amorphous Ga-Zn oxide (Ga:Zn = 1:2), O atom (bonded to 1 Ga and 3 Zn; 3.24 Å from the defect) at an O vacancy holding one H (charge +1; as H on metal; the missing O was bonded to 2 Ga and 1 Zn; nearest metals Ga at 1.7 Å, Zn at 2.9 Å, Ga at 3.0 Å, Zn at 3.4 Å and Zn at 3.4 Å) by r2SCAN meta-GGA (remark: such values missed their lab check; a learned potential made the glass) => oxygen-17 quadrupolar coupling C_Q 3.21 MHz, quadrupolar asymmetry parameter ηQ 0.31
a-SiO2 with a low mass density, one H2 molecule, most favorable site in one cell, center to nearest glass atom 3.14 Å before insertion, shortest contact after insertion 2.87 Å for H–O by r2SCAN on r2SCAN+rVV10 geometries (remark: not checked against measurements; the glass is a bond-switching model) => insertion energy (from the gas phase, negative when bound) -0.04 eV
ligand exchange between [Si(C2O4)(OH)3]⁻ and C2H2O4 yielding [Si(C2O4)2(OH)(H2O)]⁻ and H2O in aqueous solution, ligand, in any protonation state: oxalate by ωB97M-V/SMD//B3LYP-D4 with no outer waters (remark: not checked against measurements, and ωB97M-V/SMD's mean absolute error on binding constants is 8.1 log units) => decadic logarithm of Keq at 25 °C 3.7, ΔG° of reaction at 25 °C -21.0 kJ mol⁻¹
gas-phase dissociation MeNO2⁻ → CH2NO2 + H⁻, parent molecule: nitromethane by ωB97M-V//ωB97X-D3(BJ) (remark: not checked against measurements) => dissociation energy at 0 K 3.77 eV
YPd2O4 in I41/a, r2SCAN structure by r2SCAN + spin-orbit coupling + Boltzmann transport with a constant mean free path (remark: not checked against measurements) => relative resistivity change in a transverse magnetic field (orbital effect, averaged over three axes, B times mean free path of 100 T nm) 0.71 %, relative resistivity change in a transverse magnetic field (orbital effect, averaged over three axes, B times mean free path of 1000 T nm) 27 %, orbital Δρ/ρ (B ∥ I, three-axis average, Bℓ = 100 T nm) 0.54 %, orbital Δρ/ρ (B ∥ I, three-axis average, Bℓ = 1000 T nm) 16 %
amorphous HfO2 with 6.7 OH per nm², reaction [C4H9S]* + MoO2Cl2 → Cl* + [C4H9S]MoO2Cl at a full inhibitor layer of butanethiol (bound by BuSH + OH* → C4H9S* + H2O; 3.3 per nm²), less one molecule per cell,, 1.19 nm² cell by optB88-vdW//r2SCAN+rVV10 (remark: not checked against measurements; from a constrained structure, not a true saddle; one patch of a glass that a learned potential made; the constraint may raise the top) => ΔETS (vs. separated reactants) -0.74 eV, ΔE‡ (from the adsorbed state) 0.46 eV
indium gallium zinc oxide in #10, fluorine-nitrogen pair (F_i–N_O), ordered cations, ground-state configuration in each charge state by HSE06 hybrid DFT (remark: the pair may not be bound; the supercell may bias an open shell's anisotropy; not checked against measurements) => lowest principal value of the elastic dipole tensor for q = -1, EF = E_VBM (positive = expansive) 5.7 eV, elastic dipole tensor, middle principal component, q = -1, EF at VBM, positive if the defect expands the lattice 10.9 eV, largest elastic dipole eigenvalue at charge -1, Fermi energy at the valence-band maximum (positive if the lattice expands) 15.3 eV
H-adsorbed Mo(110) (θ = 10.7 H/nm², initially adsorbate-free surface), reaction 1/2 H2(g) → H(surface), 0.84 nm² surface cell by rev-vdW-DF2//r2SCAN+rVV10 (remark: r2SCAN+rVV10 missed its lab check) => avg. reaction energy, zero to current coverage -0.71 eV, mean energy change of the reaction on going from 7.2 nm⁻² to this coverage -0.67 eV
the intermediate in the aqueous cleavage of the Si-N bond of Si(OH)3-NH2 (a cluster model of silicon nitride) by HF with acetic acid, 3 further explicit waters, etchant at 1 mol/L, its parts already together, associative path; at this point: adduct by ωB97M-V/SMD//B3LYP-D4 => Wiberg bond index (WBI) for the Si-N bond to the departing group 0.44, central Si atomic charge (IAO) 1.91 e, partial charge on the leaving nitrogen from intrinsic atomic orbital analysis -0.77 e, Si–F Wiberg index for the newly created bond 0.51
Sn-doped orthorhombic Pbcn HfO2 with 25% of cation sites doped, σ = 0, single SQS configuration, Hf24Sn8O64 by HSE06 on r2SCAN+rVV10 geometries (remark: not checked against measurements) => top of the occupied states relative to that of the polar Pca2_1 phase, anion-aligned -0.33 eV, lowest unoccupied level relative to that of the polar Pca21 phase, aligned at the anions 0.26 eV
cyclo[C(C(CH2)(CH3))CHCHC(CH3)CHCH](ads) on Ru(0001) by detailed balance with unit sticking on r2SCAN+rVV10//rev-vdW-DF2 (remark: the same calculation in rev-vdW-DF2 missed its lab check on binding energies) => log10 k_des (s⁻¹) at 200 °C -28.8, log10 k_des (s⁻¹) at 300 °C -20.2, log10 k_des (s⁻¹) at 400 °C -14.2
CH3NH2(ads) → CH3(ads) + NH2(ads) on NiSi2(111) with Si termination by r2SCAN+rVV10//rev-vdW-DF2 (remark: not checked against measurements) => ΔE of reaction with adsorbates at infinite separation -1.15 eV
AlMe3 adsorbed on bare β-Si3N4(10-10), coverage 0.76 per nm², reacted: split into AlCH3 (on N) and 2 × CH3 (on Si), 2 Al-C bonds opened by r2SCAN+rVV10 => E_ads,nl (nonlocal dispersion part of the adsorption energy) -0.34 eV
one Ta atom on free-standing monolayer 1H-WS2 with one W vacancy, where it lands by r2SCAN+rVV10 (remark: this method missed its lab check) => out-of-plane distance from the center plane of the sheet 0.00 angstrom
12-cation-layer rutile (P42/mnm) TiO2(001) slab in vacuum, bare surfaces by r2SCAN+rVV10 (remark: not checked against measurements) => mean surface M–(μ_2-O) bond distance 1.86 angstrom, mean Bader charge qB of μ_2-O at the surface -1.13 e
gaseous Al(OAc)3, name: tris(acetato)aluminium by r2SCAN-D4//ωB97X-D3(BJ) (remark: not checked against measurements; the ion is at best metastable) => EA (adiabatic, to the rearranged anion) -0.45 eV, vertical detachment energy of the rearranged anion 2.22 eV